DFT results

According to r2SCAN, BiScCa (I4/mmm) (element: H) has an average binding energy per H atom in the voids of 0.81 eV, a volumetric swelling on hydrogen uptake of -2.0 % and a moles of H atoms taken up per mole of host formula units of 0.5.
According to linear response in r2SCAN, NiPd2Sn4 (R-3m) has a λep (r2SCAN) of 0.33.
According to Boltzmann equation in r2SCAN, with Te's mass set to 18, Sc2GeTe (R-3m) (temperature: 300, mass of: Te, mass: 18.0) (remark: without scattering by electrons; metallic, and in good metals electrons carry most of the heat; the lattice part leaves out scattering by electrons, so may be too high) has a r2SCAN Boltzmann-transport lattice thermal conductivity κ_lat at room temperature, averaged over x, y and z, with the mass of one element artificially changed of 11.99 W/(m K), a largest principal value of the r2SCAN BTE lattice thermal conductivity tensor at room temperature with the mass of one element artificially altered of 12.98 W/(m K), a lowest directional κL at room temperature (r2SCAN, phonon BTE, mass of one element altered) of 10.02 W/(m K), a r2SCAN-BTE phonon thermal conductivity anisotropy factor (highest/lowest direction) at room temperature after changing the atomic mass of one element of 1.29, a direction-averaged κL at room temperature without isotope scattering (r2SCAN phonon BTE, modified atomic mass for one element) of 12.62 W/(m K) and a κph,a (300 K, r2SCAN BTE, modified mass for one atomic species) of 12.98 W/(m K).
According to r2SCAN, the (001) surface plane of Zr3Si (P4_2/n) has an electron work function of 3.78 eV.
At the r2SCAN+DMFT at 600 K with no U on the anions level, ScTi9N9 (P-1) shows a ∫σ_DMFT(ω)dω/∫σ_band(ω)dω for ħω below 0.5 eV of 100 %, a T_vis of a 10 nm film from DMFT of 43.5 %, a solar absorptivity of the planar metal surface from dynamical mean-field theory of 35 %, an optical absorption coefficient α at λ = 633 nm (DMFT) of 65.8 per μm, a reflectance at a wavelength of 633 nm from dynamical mean-field theory of 65 % and an Eg from paramagnetic DMFT optics of 0.0 eV.
According to G0W0@r2SCAN (with r2SCAN's spin-orbit coupling added), cation-ordered wurtzite WZn3N4 has a theoretical minimum direct band gap (G0W0+SOC) of 4.01 eV and a lowest direct bandgap relative to the fundamental bandgap (one-shot GW with spin-orbit interaction) of 0.24 eV.
According to HSE06, GaCdSbTe (R3m) (carriers: electrons) has a minimum eigenvalue of the electron effective mass tensor at the HSE06 level of 0.04 m_0, a me* (HSE06, heaviest direction) of 0.07 m_0, an assured electron density-of-states effective mass (HSE06) of 0.04 m_0, a HSE06 Fermi surface complexity factor for electrons of 0.9, an assured electron complexity factor (HSE06) of 0.9 and a min[E_CB2(k) − E_CB1(k)] for k near the CBM (HSE06) of 1.34 eV.
According to HSE06, SrAs2O6 (P63/mcm) has a heat of formation of -1.82 eV per atom.
At the r2SCAN level, BaBF5 (P2_1/m) shows a magnetic moment per atom of 0.00 Bohr magnetons per atom.
At the r2SCAN level, CdMg2Te3 (Cmc2_1) shows an elastic shear modulus of 13 GPa and a Young's modulus (Y) of 36 GPa.
According to HSE06, BaY2Te4 (Pnma) has a heat of formation of -1.82 eV per atom.
According to HSE06, ZnAlAsS (R3m) has a magnetic moment per atom of 0.00 Bohr magnetons per atom.